First-principles data

Calculations on SiH4* + Cl* → SiH3* + HCl* on δ-Ni2Si(100) (Ni termination, b < a < c) with RPBE//rev-vdW-DF2 (remark: not checked against measurements) yield a reaction energy E_rxn, non-interacting separate adsorbates of 0.56 eV.